Computed values

Crystal, Symmetry, System, Theory, Result
monoclinic yttrium molybdenum nitride YMoN3, C2/c, "(0 0 1) surface, 8.6 Å film", HSE06, ionization energy 6.25 eV
tetragonal RbMgH2F, P4/mmm, "Ba on the Rb site (BaRb), 1 in 8", r²SCAN, length of lattice vector a 4.122 Å; unit cell dimension c 4.100 Å; mean dopant-site bond length (CN = 12) 2.828 Å; change in cell volume per atom 2.223 %
LaCu3S3, R-3, "N substituting for S, 1 in 12", PBEsol, energy of substitution 2.66 eV
triclinic lanthanum indium chloride La4InCl5, P-1, -, HSE06, density of states within about 0.4 eV of the Fermi energy 0.358 states/eV per atom
intermetallic AuCu2Zn, -, "slab cut parallel to the (110) plane, about 9 Å thick ({101} on the underlying tetragonal axes)", HSEsol, theoretical energy gap 0.00 eV
cubic Sc6SnGeN, F-43m, -, WC, density of states within about 0.4 eV of the Fermi energy 1.061 states/eV per atom
cubic copper indium oxide Cu6InO8, Fm-3m, -, PBEsol, polycrystalline Poisson's ratio ν (Hill average) 0.375
tetragonal intermetallic Fe5Pt3PdNi, P4mm, "(1 1 0) surface, 3.8 Å film", PBEsol, total magnetic moment per atom 1.79 μ_B/atom